Relaxed structures from a DFT study of these cases:
- an O vacancy with added F near the interface of SiO2 on the polar faces of 4H-SiC
- an O vacancy near the interface of SiO2 on the polar faces of 4H-SiC

They can include metastable forms and reference structures, such as a clean host or a free molecule. Learned potentials proposed many of the starting structures, and made any amorphous part.

A periodic cell (C91FH8O62Si120, charge -1), relaxed in r2SCAN:
282
Lattice="11.0972 0 0 -0.4268 11.089 0 -0.8096 0.6209 25.9901" pbc="T T T"
C 4.04 4.601 0.512
C 3.141 7.597 0.596
C 7.95 1.007 0.728
C 4.912 1.621 0.663
C 0.961 5.275 0.73
C 6.138 6.837 0.693
C 5.311 9.795 0.748
C 10.841 0.08 0.769
C 1.874 2.356 0.767
C 10.003 3.026 0.785
C 7.022 3.864 0.776
C 9.169 6.041 0.815
C 0.171 8.269 0.809
C 8.291 9.006 0.755
C 2.312 10.536 0.764
Si 3.609 2.875 1.247
Si 2.739 5.831 1.166
Si 7.08 10.247 1.214
Si 6.594 2.144 1.339
Si 5.731 5.112 1.287
Si 7.86 7.355 1.305
Si 4.869 8.068 1.297
Si 1.877 8.793 1.334
Si 4.04 11.012 1.349
Si 1.443 0.63 1.376
Si 0.592 3.554 1.381
Si 8.727 4.3 1.387
Si -0.242 6.568 1.426
Si 9.928 9.458 1.371
Si 9.621 1.33 1.488
C 2.746 5.83 3.124
C 6.59 2.136 3.233
C 3.613 2.883 3.171
C 5.723 5.094 3.193
C 7.869 7.289 3.231
C 4.872 8.06 3.197
C 1.903 8.789 3.229
C 7.024 10.304 3.189
C 4.035 11.019 3.235
C 1.466 0.652 3.262
C 9.598 1.371 3.329
C 0.614 3.594 3.263
C 8.73 4.337 3.264
C -0.226 6.556 3.287
C 10.011 9.509 3.277
Si 3.182 1.16 3.847
Si 5.309 3.373 3.835
Si 2.335 4.114 3.816
Si 7.436 5.585 3.846
Si 4.448 6.332 3.808
Si 1.49 7.06 3.842
Si 6.598 8.56 3.81
Si 6.175 0.409 3.85
Si 0.205 1.878 3.913
Si 8.296 2.615 3.882
Si 10.439 4.832 3.884
Si 9.57 7.794 3.876
Si 3.606 9.291 3.851
Si 0.613 10.009 3.878
Si 8.719 10.728 3.886
C 5.314 3.375 5.742
C 2.343 4.121 5.733
C 7.442 5.586 5.748
C 4.456 6.339 5.723
C 1.494 7.068 5.746
C 6.591 8.559 5.729
C 6.169 0.414 5.755
C 3.186 1.166 5.758
C 0.202 1.891 5.795
C 8.298 2.625 5.771
C 10.443 4.844 5.77
C 9.585 7.799 5.771
C 3.61 9.298 5.755
C 0.628 10.024 5.781
C 8.726 10.749 5.78
Si 1.484 0.663 6.398
Si 9.58 1.388 6.381
Si 6.587 2.132 6.371
Si 3.615 2.888 6.377
Si 0.64 3.625 6.375
Si 8.728 4.356 6.368
Si 5.732 5.107 6.353
Si 2.765 5.842 6.374
Si -0.217 6.575 6.365
Si 7.866 7.322 6.353
Si 4.89 8.064 6.36
Si 1.911 8.795 6.384
Si 10.012 9.526 6.391
Si 7.017 10.272 6.384
Si 4.04 11.022 6.382
C 5.732 5.117 8.244
C -0.207 6.587 8.25
C 7.869 7.338 8.239
C 1.485 0.676 8.295
C 9.583 1.396 8.261
C 6.588 2.133 8.261
C 3.619 2.891 8.283
C 0.65 3.634 8.261
C 8.738 4.364 8.253
C 2.765 5.848 8.28
C 4.894 8.069 8.265
C 1.914 8.801 8.282
C 10.017 9.54 8.285
C 7.021 10.284 8.286
C 4.041 11.026 8.286
Si 7 3.865 8.836
Si 9.169 6.123 8.83
Si 7.88 0.923 8.913
Si 4.889 1.66 8.933
Si 1.916 2.409 8.921
Si 10.045 3.113 8.851
Si 4.04 4.616 8.913
Si 1.058 5.356 8.909
Si 6.174 6.838 8.885
Si 3.197 7.573 8.912
Si 0.204 8.308 8.902
Si 8.303 9.052 8.904
Si 5.318 9.791 8.917
Si 2.339 10.53 8.912
Si -0.658 11.271 8.908
C 10.06 3.109 10.717
C 6.997 3.864 10.691
C 9.173 6.137 10.686
C 7.886 0.936 10.829
C 1.917 2.426 10.832
C 4.048 4.626 10.825
C 1.06 5.361 10.826
C 6.182 6.844 10.787
C 3.207 7.584 10.822
C 0.203 8.311 10.799
C 8.306 9.06 10.808
C 5.323 9.801 10.827
C 2.339 10.54 10.804
C -0.659 11.286 10.806
C 4.89 1.669 10.867
Si 8.743 4.371 11.108
Si 1.483 0.691 11.407
Si 6.617 2.181 11.45
Si 5.783 5.11 11.388
Si -0.248 6.581 11.412
Si 7.895 7.317 11.405
Si 1.909 8.816 11.416
Si 10.022 9.556 11.41
Si 9.595 1.439 11.454
Si 3.611 2.92 11.499
Si 0.614 3.64 11.455
Si 2.775 5.862 11.454
Si 4.921 8.076 11.458
Si 7.032 10.295 11.452
Si 4.036 11.019 11.474
C 8.753 4.363 12.834
C 1.49 0.7 13.266
C 5.83 5.105 13.269
C -0.271 6.562 13.326
C 7.918 7.295 13.314
C 1.898 8.822 13.292
C 10.029 9.577 13.287
C 7.037 10.304 13.349
C 9.593 1.473 13.436
C 6.633 2.204 13.385
C 0.578 3.652 13.411
C 2.798 5.886 13.362
C 4.947 8.078 13.396
C 4.04 11.012 13.398
C 3.595 2.948 13.47
Si 7.65 5.461 13.809
Si 8.369 2.903 13.889
Si 10.209 4.817 13.862
Si 4.571 6.327 13.915
Si 1.442 7.102 13.908
Si 9.608 7.842 13.897
Si 0.635 10.066 13.884
Si 6.188 0.46 13.974
Si 3.177 1.173 13.961
Si 0.233 1.902 13.979
Si 5.363 3.441 13.962
Si 2.257 4.227 14.047
Si 6.684 8.555 13.997
Si 3.591 9.246 13.996
Si 8.745 10.799 13.959
C 8.733 4.43 15.158
H 1.299 7.192 15.357
O 4.808 6.202 15.548
O 9.547 7.985 15.535
O 0.686 10.238 15.532
O 6.087 0.495 15.594
O 2.96 1.057 15.594
O 0.425 1.699 15.641
O 5.54 3.668 15.592
O 7.011 8.61 15.637
O 3.417 8.979 15.608
O 8.756 10.552 15.596
O 1.985 4.547 15.661
Si 1.522 0.587 16.196
H 8.713 4.48 16.243
Si 8.505 9.051 16.209
Si 5.198 4.952 16.516
Si 6.232 0.91 17.137
H 10.376 1.918 17.063
Si 2.419 5.204 17.09
O 2.554 6.819 17.094
Si 3.241 8.29 17.066
O 7.444 1.978 17.262
O 3.881 4.585 17.383
O 4.88 1.65 17.662
O 6.26 5.352 17.661
O 4.713 8.257 17.723
O 1.599 0.465 17.799
O 8.768 9.058 17.787
O 9.995 1.785 17.941
O 6.074 10.604 17.938
O 2.302 9.222 17.985
Si 8.577 2.408 18.345
O 1.491 4.723 18.322
O 8.696 4.037 18.493
Si 5.59 9.23 18.669
Si 1.515 10.335 18.818
O 8.993 6.745 19.027
Si 4.487 2.349 19.074
O 2.913 2.695 19.198
O 6.81 8.336 19.224
Si 8.447 8.287 19.199
Si 5.83 5.151 19.255
F 0.142 9.736 19.302
O 5.402 3.607 19.448
Si 1.828 3.802 19.633
Si 8.658 5.251 19.587
O 8.081 1.741 19.729
H 4.775 6.074 19.666
O 4.673 9.652 19.917
O 0.457 3.115 20.146
O 2.334 10.762 20.148
O 4.859 1.237 20.165
O 7.149 5.359 20.163
Si 3.9 10.88 20.604
O 9.686 4.882 20.765
O 2.41 4.691 20.883
O 8.975 10.989 21.104
Si 8.538 1.272 21.202
Si -0.56 3.619 21.32
Si 9.06 9.363 21.27
O 9.543 2.431 21.739
O 0.993 6.704 21.729
O -0.586 8.88 21.89
O 7.174 1.122 22.085
Si 1.615 5.272 22.187
O 4.303 10.855 22.154
O 7.886 8.995 22.331
O 0.399 4.211 22.504
Si 0.074 7.637 22.692
Si 5.521 11.572 22.971
O 9.926 6.718 23.195
O 2.484 5.53 23.525
Si 7.413 9.439 23.842
O 1.054 8.026 23.934
O 6.168 10.454 23.897
O 5.231 1.49 23.983
O 8.843 4.405 24.09
O 4.031 3.654 24.19
O 3.878 8.114 24.239
O 6.632 8.055 24.236
O 9.779 1.995 24.326
O 5.028 5.926 24.331
O 2.403 10.11 24.343
O 8.708 10.361 24.291
O 2.591 1.558 24.376
O -0.016 11.183 24.352
Si 9.586 5.821 24.485
Si 3.629 5.133 24.618
Si 2.391 8.541 24.725
Si 4.034 2.18 24.787
Si 5.268 7.459 24.825
Si 1.482 11.288 24.916
Si 9.604 11.576 24.899
Si 8.804 3.078 25.05
O 7.455 2.106 25.318
O -0.079 5.651 25.28
O 8.55 6.705 25.357
H 4.482 10.424 25.642
H 0.988 2.989 25.662
H 6.251 4.479 25.671
H -0.676 8.848 25.704

A periodic cell (C91FH8O62Si120, charge +1), relaxed in HSE06:
282
Lattice="11.0972 0 0 -0.4268 11.089 0 -0.8096 0.6209 25.9901" pbc="T T T"
C 4.062 4.638 0.512
C 3.173 7.63 0.64
C 7.965 1.052 0.74
C 4.936 1.637 0.657
C 0.973 5.306 0.731
C 6.16 6.867 0.713
C 8.278 9.036 0.715
C 10.852 0.117 0.778
C 1.889 2.385 0.771
C 10.017 3.057 0.798
C 7.034 3.895 0.788
C 9.187 6.071 0.815
C 0.185 8.293 0.816
C 5.308 9.821 0.793
C 2.319 10.565 0.77
Si 3.629 2.901 1.247
Si 2.755 5.855 1.183
Si 5.739 5.133 1.306
Si 4.881 8.091 1.347
Si 7.036 10.332 1.285
Si 1.462 0.667 1.395
Si 6.599 2.18 1.363
Si 0.61 3.583 1.397
Si 8.738 4.323 1.402
Si -0.223 6.588 1.448
Si 7.857 7.324 1.363
Si 1.897 8.823 1.358
Si 9.986 9.503 1.393
Si 4.036 11.047 1.375
Si 9.634 1.37 1.51
C 2.752 5.846 3.13
C 6.595 2.154 3.244
C 3.622 2.901 3.169
C 5.728 5.114 3.202
C 7.877 7.322 3.241
C 4.879 8.075 3.225
C 1.907 8.808 3.24
C 7.035 10.316 3.199
C 4.036 11.039 3.249
C 1.469 0.671 3.27
C 9.603 1.391 3.34
C 0.62 3.612 3.27
C 8.737 4.36 3.271
C -0.221 6.574 3.297
C 10.001 9.524 3.269
Si 5.31 3.39 3.849
Si 2.343 4.128 3.827
Si 4.449 6.344 3.83
Si 6.593 8.575 3.842
Si 6.172 0.431 3.868
Si 3.186 1.182 3.864
Si 0.211 1.898 3.928
Si 8.299 2.636 3.897
Si 10.446 4.846 3.899
Si 7.438 5.597 3.86
Si 1.498 7.074 3.857
Si 9.582 7.806 3.896
Si 3.608 9.31 3.873
Si 0.62 10.028 3.888
Si 8.727 10.753 3.906
C 5.312 3.382 5.747
C 2.344 4.127 5.736
C 7.441 5.597 5.749
C 4.453 6.345 5.731
C 6.59 8.567 5.738
C 6.17 0.418 5.757
C 3.184 1.175 5.763
C 0.201 1.899 5.799
C 8.296 2.633 5.774
C 10.443 4.851 5.774
C 1.494 7.075 5.75
C 9.585 7.809 5.774
C 3.607 9.306 5.764
C 0.622 10.031 5.779
C 8.724 10.756 5.784
Si 1.482 0.67 6.405
Si 9.578 1.397 6.388
Si 6.585 2.139 6.379
Si 3.613 2.894 6.388
Si 0.641 3.63 6.382
Si 8.727 4.362 6.375
Si 5.729 5.113 6.362
Si 2.763 5.845 6.384
Si -0.216 6.58 6.372
Si 7.864 7.329 6.364
Si 4.884 8.068 6.372
Si 1.908 8.799 6.391
Si 10.01 9.533 6.401
Si 7.014 10.279 6.398
Si 4.037 11.028 6.392
C 5.725 5.114 8.244
C -0.213 6.584 8.247
C 7.86 7.335 8.238
C 1.478 0.672 8.294
C 9.576 1.392 8.259
C 6.579 2.128 8.261
C 3.612 2.887 8.287
C 0.645 3.63 8.259
C 8.73 4.359 8.252
C 2.759 5.843 8.281
C 4.885 8.066 8.267
C 1.906 8.799 8.281
C 10.01 9.537 8.284
C 7.013 10.282 8.288
C 4.033 11.023 8.289
Si 10.039 3.107 8.847
Si 6.99 3.859 8.834
Si 9.162 6.117 8.823
Si 7.873 0.92 8.914
Si 4.881 1.653 8.938
Si 1.909 2.402 8.924
Si 4.033 4.61 8.916
Si 1.052 5.348 8.909
Si 6.163 6.833 8.887
Si 3.187 7.567 8.914
Si 0.197 8.302 8.9
Si 8.295 9.048 8.901
Si 5.307 9.786 8.92
Si 2.33 10.524 8.915
Si -0.665 11.268 8.907
C 10.05 3.094 10.707
C 6.98 3.848 10.685
C 9.16 6.122 10.671
C 7.875 0.923 10.824
C 1.905 2.409 10.831
C 4.036 4.609 10.823
C 1.049 5.343 10.818
C 6.163 6.83 10.784
C 3.19 7.568 10.821
C 0.191 8.295 10.79
C 8.292 9.046 10.796
C 5.306 9.784 10.826
C 2.324 10.525 10.805
C -0.671 11.275 10.799
C 4.877 1.651 10.868
Si 8.729 4.355 11.087
Si 1.469 0.676 11.406
Si 9.583 1.427 11.446
Si 6.603 2.165 11.446
Si 5.768 5.093 11.386
Si 2.761 5.843 11.448
Si -0.26 6.561 11.391
Si 7.879 7.299 11.383
Si 1.894 8.799 11.413
Si 10.01 9.542 11.389
Si 7.017 10.28 11.434
Si 3.599 2.901 11.495
Si 0.6 3.622 11.45
Si 4.898 8.059 11.457
Si 4.019 10.999 11.475
C 8.735 4.338 12.812
C 1.47 0.676 13.271
C 5.814 5.08 13.27
C -0.288 6.529 13.294
C 7.897 7.268 13.281
C 1.874 8.793 13.292
C 10.011 9.556 13.261
C 7.015 10.279 13.326
C 9.576 1.452 13.424
C 6.616 2.176 13.382
C 0.559 3.626 13.406
C 2.78 5.856 13.355
C 4.915 8.052 13.404
C 4.015 10.979 13.404
C 3.579 2.919 13.462
Si 10.189 4.791 13.839
Si 7.635 5.435 13.787
Si 9.592 7.81 13.837
Si 8.351 2.881 13.867
Si 4.549 6.294 13.915
Si 1.417 7.067 13.887
Si 0.611 10.039 13.874
Si 8.724 10.776 13.918
Si 6.166 0.428 13.959
Si 3.158 1.147 13.957
Si 0.213 1.876 13.979
Si 5.345 3.413 13.956
Si 2.243 4.193 14.031
Si 6.659 8.524 13.951
Si 3.553 9.213 14.018
C 8.717 4.405 15.128
H 1.262 7.139 15.336
O 9.538 7.943 15.472
O 0.66 10.203 15.531
O 6.054 0.436 15.582
O 2.941 1.025 15.599
O 5.504 3.624 15.592
O 4.773 6.16 15.553
O 6.985 8.561 15.588
O 3.323 8.937 15.65
O 8.732 10.516 15.555
O 0.404 1.656 15.654
O 1.99 4.472 15.654
Si 8.482 9.004 16.101
Si 1.506 0.546 16.178
H 8.701 4.446 16.213
Si 5.175 4.91 16.511
Si 6.203 0.745 17.137
H 10.369 1.724 17.081
Si 2.392 5.115 17.085
O 2.432 6.736 17.099
Si 3.099 8.205 17.077
O 7.423 1.778 17.336
O 3.873 4.564 17.409
O 6.256 5.277 17.653
O 8.745 8.945 17.679
O 4.862 1.435 17.753
O 4.539 8.171 17.79
O 1.181 11.479 17.813
O 9.995 1.512 17.947
O 6.057 10.408 17.872
O 2.096 9.07 18.067
O 1.495 4.58 18.32
Si 8.593 2.147 18.38
O 8.717 3.764 18.516
Si 5.561 9.074 18.635
O 8.928 6.472 18.703
Si 8.367 7.971 18.894
Si 1.619 10.352 18.86
Si 4.533 2.218 19.136
O 6.773 8.1 19.08
Si 5.859 5.031 19.242
O 2.966 2.587 19.265
O 5.467 3.477 19.411
Si 8.68 5.061 19.483
Si 1.873 3.708 19.643
H 4.815 5.929 19.725
F 0.092 10.027 19.664
O 8.166 1.447 19.781
O 4.797 9.555 19.963
O 7.206 5.219 20.124
O 0.517 3.005 20.186
O 9.093 8.591 20.208
O 2.471 10.663 20.181
O 4.921 1.166 20.294
O 9.778 4.862 20.642
Si 4.059 10.77 20.692
O 2.438 4.646 20.865
Si 9.99 9.653 20.939
Si 8.648 1.202 21.288
Si -0.515 3.613 21.29
O 9.266 11.005 21.298
O 9.536 2.473 21.731
O 1.069 6.689 21.757
O -0.184 9.002 22.044
O 7.346 0.924 22.207
Si 1.675 5.234 22.175
O 4.532 10.666 22.226
O 0.419 4.221 22.48
Si 0.23 7.603 22.787
Si 5.622 11.529 23.09
O 9.98 6.81 23.223
O 2.546 5.495 23.505
O 5.211 1.573 23.831
O 1.172 7.927 24.046
O 8.85 4.463 24.116
O 4.125 3.705 24.237
O 9.752 2.03 24.329
O 5.076 6.005 24.32
O 3.947 8.203 24.284
O 6.68 8.258 24.296
O 2.377 10.126 24.343
O 8.715 10.379 24.343
O 6.174 10.66 24.31
O -0.001 11.252 24.343
O 2.625 1.589 24.379
Si 9.593 5.881 24.498
Si 3.688 5.178 24.623
Si 4.076 2.212 24.769
Si 5.324 7.522 24.841
Si 2.459 8.579 24.792
Si 7.321 9.677 24.86
Si 1.498 11.331 24.924
Si 9.634 11.633 24.913
Si 8.8 3.126 25.069
O -0.091 5.69 25.304
O 7.447 2.151 25.351
O 8.549 6.763 25.369
H 0.998 3.014 25.667
H 6.255 4.502 25.684
H -0.646 8.871 25.712
H 4.467 10.452 25.692

A periodic cell (C91FH8O62Si120, net moment 1 μB), relaxed in HSE06:
282
Lattice="11.0972 0 0 -0.4268 11.089 0 -0.8096 0.6209 25.9901" pbc="T T T"
C 4.043 4.631 0.517
C 3.155 7.623 0.648
C 4.912 1.635 0.674
C 0.955 5.293 0.741
C 6.139 6.858 0.72
C 8.256 9.029 0.71
C 10.838 0.114 0.791
C 7.947 1.04 0.751
C 1.872 2.378 0.781
C 9.998 3.046 0.809
C 7.017 3.886 0.792
C 9.17 6.063 0.819
C 0.169 8.287 0.82
C 5.292 9.815 0.793
C 2.303 10.556 0.78
Si 2.738 5.848 1.186
Si 3.61 2.898 1.255
Si 5.721 5.125 1.306
Si 4.863 8.084 1.347
Si 7.02 10.322 1.287
Si 1.448 0.659 1.401
Si 6.581 2.172 1.366
Si 0.592 3.574 1.405
Si 8.722 4.316 1.405
Si -0.239 6.58 1.449
Si 7.84 7.318 1.358
Si 1.881 8.815 1.361
Si 9.966 9.496 1.389
Si 4.02 11.039 1.377
Si 9.617 1.362 1.519
C 2.741 5.84 3.134
C 6.584 2.148 3.248
C 3.61 2.897 3.176
C 5.718 5.108 3.204
C 7.867 7.316 3.239
C 4.869 8.07 3.227
C 1.896 8.802 3.245
C 7.025 10.309 3.201
C 1.46 0.665 3.276
C 9.592 1.385 3.348
C 0.609 3.605 3.278
C 8.726 4.354 3.274
C -0.23 6.568 3.299
C 9.989 9.518 3.268
C 4.026 11.033 3.253
Si 2.332 4.123 3.831
Si 4.439 6.338 3.829
Si 6.584 8.569 3.841
Si 6.163 0.426 3.869
Si 3.177 1.176 3.866
Si 0.202 1.892 3.932
Si 8.289 2.631 3.899
Si 5.301 3.385 3.851
Si 10.436 4.841 3.9
Si 7.428 5.592 3.859
Si 1.489 7.069 3.858
Si 9.573 7.801 3.894
Si 3.598 9.304 3.873
Si 0.61 10.022 3.889
Si 8.717 10.746 3.907
C 5.309 3.378 5.747
C 2.339 4.124 5.738
C 7.438 5.594 5.748
C 4.449 6.341 5.73
C 1.49 7.071 5.75
C 6.586 8.563 5.737
C 6.166 0.414 5.757
C 3.18 1.171 5.764
C 0.197 1.895 5.801
C 8.292 2.63 5.776
C 10.439 4.847 5.774
C 9.581 7.805 5.773
C 3.603 9.302 5.763
C 0.617 10.027 5.779
C 8.72 10.752 5.784
Si 1.479 0.666 6.405
Si 9.575 1.393 6.388
Si 6.582 2.135 6.379
Si 3.609 2.891 6.388
Si 0.637 3.627 6.382
Si 8.724 4.36 6.374
Si 5.726 5.109 6.36
Si 2.759 5.842 6.383
Si -0.219 6.576 6.371
Si 7.861 7.326 6.362
Si 4.882 8.065 6.37
Si 1.904 8.796 6.39
Si 10.007 9.529 6.401
Si 7.012 10.275 6.397
Si 4.034 11.024 6.391
C 8.732 4.358 8.248
C 5.727 5.111 8.24
C -0.21 6.582 8.244
C 7.864 7.333 8.234
C 1.48 0.67 8.291
C 9.577 1.39 8.256
C 6.582 2.126 8.257
C 3.614 2.886 8.283
C 0.646 3.629 8.257
C 2.76 5.841 8.277
C 4.888 8.064 8.262
C 1.908 8.797 8.277
C 10.012 9.535 8.281
C 7.016 10.28 8.285
C 4.036 11.021 8.284
Si 10.042 3.105 8.846
Si 6.993 3.858 8.831
Si 9.165 6.116 8.821
Si 7.876 0.918 8.913
Si 4.884 1.653 8.935
Si 1.912 2.402 8.921
Si 4.036 4.609 8.913
Si 1.055 5.347 8.908
Si 6.167 6.831 8.883
Si 3.191 7.566 8.911
Si 0.2 8.301 8.898
Si 8.298 9.046 8.901
Si 5.311 9.784 8.916
Si 2.334 10.523 8.911
Si -0.663 11.266 8.905
C 10.058 3.093 10.703
C 6.989 3.848 10.679
C 9.169 6.122 10.667
C 7.884 0.923 10.819
C 1.913 2.411 10.822
C 4.044 4.611 10.815
C 1.057 5.344 10.814
C 6.175 6.829 10.774
C 3.2 7.568 10.812
C 0.199 8.295 10.784
C 8.301 9.046 10.792
C 5.316 9.784 10.816
C 2.334 10.525 10.795
C -0.663 11.275 10.793
C 4.886 1.652 10.858
Si 8.738 4.355 11.085
Si 1.478 0.677 11.398
Si 9.592 1.426 11.448
Si 6.612 2.165 11.442
Si 0.609 3.623 11.449
Si 5.779 5.093 11.379
Si 2.771 5.845 11.445
Si -0.251 6.562 11.392
Si 7.889 7.299 11.382
Si 4.912 8.058 11.449
Si 1.903 8.799 11.407
Si 10.02 9.543 11.39
Si 7.026 10.281 11.433
Si 3.607 2.903 11.49
Si 4.03 11 11.466
C 8.749 4.339 12.807
C 1.485 0.68 13.252
C 5.829 5.081 13.255
C 2.794 5.86 13.347
C -0.275 6.533 13.292
C 7.913 7.269 13.275
C 1.89 8.797 13.277
C 10.028 9.558 13.258
C 7.03 10.281 13.32
C 9.591 1.453 13.42
C 6.631 2.179 13.37
C 3.593 2.924 13.446
C 0.572 3.627 13.398
C 4.938 8.051 13.379
C 4.033 10.982 13.384
Si 10.202 4.793 13.836
Si 7.648 5.436 13.782
Si 9.606 7.815 13.841
Si 3.174 1.149 13.939
Si 8.365 2.882 13.865
Si 5.359 3.415 13.945
Si 4.567 6.298 13.905
Si 1.433 7.074 13.884
Si 6.678 8.527 13.95
Si 0.632 10.047 13.87
Si 8.74 10.775 13.922
Si 6.18 0.432 13.956
Si 0.233 1.875 13.979
Si 2.256 4.197 14.028
Si 3.578 9.213 13.992
C 8.729 4.406 15.123
H 1.276 7.151 15.332
O 4.804 6.159 15.533
O 9.549 7.947 15.471
O 0.695 10.218 15.514
O 6.07 0.455 15.572
O 2.971 1.039 15.567
O 0.437 1.661 15.638
O 5.526 3.628 15.574
O 2.001 4.482 15.644
O 7.005 8.566 15.579
O 3.387 8.915 15.6
O 8.748 10.515 15.551
Si 8.499 9.007 16.122
Si 1.548 0.556 16.188
H 8.712 4.446 16.208
Si 5.197 4.911 16.502
Si 6.22 0.766 17.135
H 10.395 1.758 17.107
Si 2.415 5.131 17.077
O 2.479 6.747 17.063
Si 3.165 8.216 17.05
O 7.456 1.783 17.322
O 3.891 4.56 17.385
O 6.278 5.277 17.636
O 4.887 1.49 17.724
O 4.614 8.146 17.74
O 8.757 8.961 17.69
O 1.688 0.43 17.788
O 6.056 10.424 17.857
O 10.014 1.547 17.968
O 2.23 9.136 17.979
O 1.517 4.601 18.311
Si 8.605 2.172 18.39
O 8.724 3.795 18.49
Si 5.588 9.072 18.619
O 8.957 6.499 18.683
Si 1.581 10.317 18.84
Si 8.4 8.003 18.935
O 6.79 8.093 19.047
Si 4.555 2.236 19.128
Si 5.886 5.048 19.233
O 2.998 2.633 19.283
O 5.491 3.496 19.412
F 0.209 9.846 19.425
Si 8.704 5.094 19.46
Si 1.885 3.736 19.646
H 4.835 5.946 19.7
O 8.146 1.509 19.793
O 4.83 9.548 19.953
O 7.23 5.247 20.111
O 2.502 10.675 20.13
O 0.532 3.029 20.182
O 4.962 1.163 20.254
O 9.038 8.575 20.277
O 9.793 4.875 20.624
Si 4.053 10.771 20.642
O 2.423 4.702 20.861
Si 8.59 1.242 21.316
Si -0.515 3.621 21.279
O 9.062 10.992 21.429
O 9.531 2.497 21.735
Si 9.196 9.39 21.658
O 1.047 6.74 21.782
O 7.246 1.092 22.224
Si 1.646 5.279 22.168
O -0.406 9.002 22.214
O 4.504 10.692 22.196
O 0.412 4.242 22.475
Si 0.165 7.624 22.811
Si 5.579 11.551 23.069
O 9.968 6.72 23.229
O 2.528 5.508 23.507
O 5.161 1.532 23.896
O 8.798 4.442 24.139
O 1.129 7.907 24.085
O 4.092 3.696 24.247
O 9.742 2.028 24.344
O 5.06 5.989 24.333
O 3.918 8.184 24.295
O 6.657 8.237 24.319
O 6.168 10.645 24.255
O 2.58 1.594 24.406
O 2.363 10.116 24.357
O 8.703 10.38 24.382
O -0.02 11.239 24.366
Si 9.575 5.842 24.51
Si 3.66 5.174 24.618
Si 4.033 2.208 24.789
Si 5.297 7.509 24.846
Si 2.425 8.563 24.792
Si 7.296 9.67 24.842
Si 1.478 11.318 24.93
Si 9.622 11.634 24.925
Si 8.775 3.108 25.08
O -0.112 5.64 25.325
O 7.429 2.129 25.365
O 8.549 6.753 25.379
H 0.982 3.008 25.678
H 6.239 4.494 25.688
H -0.656 8.863 25.716
H 4.455 10.45 25.69
